DFT results

At the r²SCAN+rVV10 level, a 4-layer stack of H-MoTe2 in AbA BcB CaC BcB stacking (sites lettered from the bottom, anions in capitals) (remark: not checked against measurements) shows a per-interface interlayer cohesive energy of 21.58 meV/Å², a change in electrostatic potential from the bottom vacuum to the top vacuum of -53.0 mV and a vertical 2D polarization (up is positive) of -0.469 pC/m.
According to transition-state theory on ωB97M(2)//PBE0-D3(BJ), the gas-phase reaction Hf(NMe2)3(OEt) → HfH(NMe2)3 + MeCHO (remark: not checked against measurements; the saddle lies below the separated products; a lower saddle may have been missed) has a lg(k∞/s⁻¹) at T = 200 °C of -10.6, a lg(k∞/s⁻¹) at T = 300 °C of -6.5 and a lg(k∞/s⁻¹) at T = 400 °C of -3.6.
According to RPBE on r²SCAN geometries, slip by 1/3[1-100] on the (0001) plane in hexagonal Re (P63/mmc) (remark: not checked against measurements) has an unstable stacking fault energy γ_usf with relaxation only normal to the slip plane of 660 mJ/m² and a γ-surface energy at the full slip vector, atoms relaxed only perpendicular to the slip plane of 200 mJ/m².
At the HISS level, a N interstitial (N_i) in beta-Si3N4 (net spin 0 μB at charge -1 and 1 μB at charge -2, in a metastable form at charge -1) (remark: one charge is never the lowest (negative U); such barriers missed their lab check, and real ones can be far lower) shows a classical h⁺ capture barrier (CCD curve crossing, q_initial = -2) of 2.06 eV.
According to optB88-vdW//rev-vdW-DF2, SiCl3F adsorbed on the Si-terminated (10-11) surface of hexagonal MoSi2 (remark: the same calculation in rev-vdW-DF2 missed its lab check on binding energies) has a ΔG_ads (harmonic approximation, 200 °C, 10 Pa) of 0.69 eV, a ΔG_ads (harmonic approximation, 300 °C, 10 Pa) of 0.93 eV and a ΔG_ads (harmonic approximation, 400 °C, 10 Pa) of 1.16 eV.
According to RPBE-D3//r²SCAN+rVV10, Si2Cl6 adsorbed on Si0.5Ge0.5(100)-(2×1), with one Cl on each dimer atom (coverage 0.82 per nm², intact) (remark: not checked against measurements; one random arrangement of the alloy) has an adsorption energy E_ads (negative = exothermic) of -0.34 eV.
According to CCSD(T)//ωB97X-D3(BJ), gaseous MoO2ClI (name: chloroiododioxomolybdenum) (remark: not checked against measurements) has a first vertical ionization energy of 10.29 eV and an electron affinity (adiabatic) of 2.70 eV.
At the HSE06 on r²SCAN+rVV10 geometries level, Dy-doped antipolar orthorhombic Pbca HfO2 with 18.8% Dy on the cation sites and 4.69% charge-compensating O vacancies on the O sites (stress-free, one quasi-random Hf26Dy6O61 cell) (remark: not checked against measurements; a more distorted form of the stress-free antipolar phase is lower; 4f levels left out) shows a calculated band gap (counting any defect levels) of 5.57 eV.